the dissociation step CH(a) → C(a) + H(a) on Rh(111) with a pre-existing adlayer of 4.0 C atoms per nm² (1.01 nm² cell) was studied in harmonic transition-state theory on RPBE//rev-vdW-DF2, where its log10 of the forward rate constant in s⁻¹ (200 °C) equals -0.2, its log10 of the forward rate constant in s⁻¹ (300 °C) equals 2.2, its log10 of the forward rate constant in s⁻¹ (400 °C) equals 3.9 and its log10 of the backward rate constant in s⁻¹ (300 °C, per site at unit coverages) equals 8.4. Within harmonic transition-state theory on RPBE//rev-vdW-DF2, the reaction cyclo[C(CH2CH3)(SiH)CHCHCHCH]* → cyclo[C(CH2CH3)(Si)CHCHCHCH]* + H* on Si-terminated CoSi2(111) is found to have a log10 of the forward rate constant in s⁻¹ (200 °C) of 4.5, a log10 of the forward rate constant in s⁻¹ (300 °C) of 6.0, a log10 of the forward rate constant in s⁻¹ (400 °C) of 7.0 and a log10 of the backward rate constant in s⁻¹ (300 °C, per site at unit coverages) of 1.9.